| compound | symmetry | theory | net magnetization [μB/atom] |
|---|---|---|---|
| Sr7H12F2 | P-6 | DFT (r2SCAN) | 0.00 |